First-principles data

With r2SCAN+rVV10, we obtain for a Hf atom (in C3H12HfN3; bonded to 3 N, and to 2 N of the surface) of the adsorbed product of the step N-Hf(NH2)(NEtMe)2* + NH3 → N-Hf(NH2)2(NEtMe)* + HNEtMe (earlier: Hf(NEtMe)4 binds at N-H and loses NEtMe as HNEtMe, then NH3 replaces the grafted group's NEtMe with NH2, releasing HNEtMe) on NH2/NH-terminated β-Si3N4(0001) with 6.0 NH2 nm⁻² and 6.0 NH nm⁻² (surface coverage 0.67 nm⁻²) (remark: the product may have lower forms) a shortest Hf–N bond length of 2.04 angstrom, a length of the longest hafnium–nitrogen bond of 2.09 angstrom, a min. Hf-N bond length (to surface) of 2.12 angstrom, a Hf-N bond length to surface (max) of 2.59 angstrom and a height relative to the topmost heavy atom of the surface before adsorption of 1.6 angstrom.
Calculations on a Hf atom (in C6H16HfN2; bonded to 2 N, and to 2 O of the surface) of the adsorbed product of the step O-Hf(NEtMe)3* + H → O-Hf(NEtMe)2* + HNEtMe (earlier: Hf(NEtMe)4 binds at O-H and loses NEtMe as HNEtMe) on α-cristobalite SiO2(101) slab with single (Q3) silanols at a coverage of 4.9 nm⁻² (surface coverage 0.61 nm⁻²) with r2SCAN+rVV10 (remark: the product may have lower forms) yield a shortest Hf–N bond length of 2.02 angstrom, a length of the longest hafnium–nitrogen bond of 2.08 angstrom, a min. Hf-O bond length (to surface) of 1.99 angstrom, a Hf-O bond length to surface (max) of 2.33 angstrom and a height relative to the topmost heavy atom of the surface before adsorption of 1.2 angstrom.
Calculations on a Hf atom (in C6H15HfN2; bonded to 2 N and C, and to 2 O of the surface) of the adsorbed product of the step O-Hf(NEtMe)3* → O-Hf(NEtMe)(NMeCHMe)* + HNEtMe (earlier: Hf(NEtMe)4 binds at O-H and loses NEtMe as HNEtMe) on hydroxylated monoclinic HfO2(-111), with 2.3 terminal OH and 2.3 bridging OH per nm² (coverage 0.76 per nm²) with r2SCAN+rVV10 (remark: the product may have lower forms) yield a shortest Hf–N bond length of 2.15 angstrom, a length of the longest hafnium–nitrogen bond of 2.16 angstrom, a Hf–C bond length of 2.22 angstrom, a min. Hf-O bond length (to surface) of 1.92 angstrom, a Hf-O bond length to surface (max) of 2.06 angstrom and a height relative to the topmost heavy atom of the surface before adsorption of 0.7 angstrom.
With r2SCAN+rVV10, we obtain for a Hf atom (in C12H33HfN4; bonded to 4 N, and to O of the surface) of reacted Hf(NEtMe)4 (turned into C12H33HfN4 (with H from the slab, on O)) on Si(100)-(2×1), with one OH and one H on each dimer, and every OH on the same side of the row (coverage 0.42 per nm²) (remark: other products may be lower) a shortest Hf–N bond length of 2.01 angstrom, a length of the longest hafnium–nitrogen bond of 2.41 angstrom, a Hf(adsorbate)-O(surface) bond distance of 2.06 angstrom and a height relative to the topmost heavy atom of the surface before adsorption of 2.1 angstrom.